First-principles data

We ran r2SCAN meta-GGA on LiSnAsTe in Pca21 and found that its total magnetic moment per atom is 0.00 Bohr magnetons per atom.